First-principles data

| crystal | space group | functional | incompressibility [GPa] |
|---|---|---|---|
| As2Se2Te | No. 166 | r2SCAN+D4 | 32 |